{"compound": "CoNi3Si2", "space_group": "Pmn21", "method": "DFT (r2SCAN)", "shear elastic modulus [GPa]": 94, "elastic modulus [GPa]": 247}
{"compound": "AlCO2N", "space_group": "C2/c", "method": "DFT (r2SCAN)", "shear elastic modulus [GPa]": 118, "elastic modulus [GPa]": 294}
{"compound": "BeMnO2", "space_group": "P3121", "method": "r²SCAN+U", "shear elastic modulus [GPa]": 77, "elastic modulus [GPa]": 200}
{"compound": "MoF4", "space_group": "P21/c", "method": "r²SCAN+U+rVV10", "shear elastic modulus [GPa]": 23, "elastic modulus [GPa]": 56}
{"compound": "CdTe", "space_group": "Pm-3n", "method": "r²SCAN+rVV10", "shear elastic modulus [GPa]": 7, "elastic modulus [GPa]": 20, "expt.": "CdTe (F-43m): shear modulus 14.2 GPa; CdTe (zincblende, F-43m): Young's modulus 37 GPa"}
{"compound": "Mn2SiO4", "space_group": "I-42d", "method": "DFT (r2SCAN)", "shear elastic modulus [GPa]": 26, "elastic modulus [GPa]": 74, "expt.": "Mn2SiO4 (olivine, Pnma): shear modulus 54 GPa (single crystal, 298 K, isotropic average)"}
{"compound": "Mg2Co2H", "space_group": "P4/mmm", "method": "DFT (r2SCAN)", "shear elastic modulus [GPa]": 63, "elastic modulus [GPa]": 152}
{"compound": "LuY5Cu6Ge6", "space_group": "P3m1", "system": "no spin", "method": "r²SCAN+rVV10", "shear elastic modulus [GPa]": 53.6, "elastic modulus [GPa]": 135}
{"compound": "Cs4SnTe4", "space_group": "P-43m", "method": "r²SCAN+rVV10", "shear elastic modulus [GPa]": 5, "elastic modulus [GPa]": 13}
{"compound": "SrCaFe(PO4)2", "space_group": "P-1", "method": "r²SCAN+U", "shear elastic modulus [GPa]": 38, "elastic modulus [GPa]": 99}
{"compound": "Ni12Be5AlSi6", "space_group": "P3", "method": "DFT (r2SCAN)", "shear elastic modulus [GPa]": 109, "elastic modulus [GPa]": 277}
{"compound": "Cr3Si4O12", "space_group": "P-1", "method": "r²SCAN+U+rVV10", "shear elastic modulus [GPa]": 32, "elastic modulus [GPa]": 83}